Computed values

Crystal; Theory; Si 2p chemical shift for the left atom [eV]; Si 2p chemical shift for the right-hand atom [eV]
surface with HO–Si(O)(O)–Si–H dimers under +0.5% strain; VASP (PBE, half hole); 2.80; 0.43
H3CO–Si–Si–NH2 dimers; Quantum ESPRESSO (PBE, equivalent core); 0.89; 0.65
H2N-Si(CH2)-Si-CH3 dimer structure at ε = +1.5%; Quantum ESPRESSO (PBE, equivalent core); 0.52; 0.26
H–Si–O–Si–NH2 dimer configuration under +0.5% strain; VASP (PBE, half hole); 1.17; 1.38
H-Si-Si(O)(O)-OH dimer configuration; r²SCAN ΔSCF with a full core hole; 0.47; 2.70
CH2-bridged silicon dimer functionalized with HO (left) and PH2 (right); Quantum ESPRESSO (PBE, equivalent core); 0.92; 0.56
HO–Si(O)(O)–Si–CH3 dimers; VASP (PBE, half hole); 2.85; 0.54